{"compound": "CsLa₂CuTeSe₃", "space_group": "Cmcm", "system": "element: Cu", "method": "PBEsol, harmonic", "root-mean-square displacement of Cu along one axis at 298 K by PBEsol [Å]": 0.134}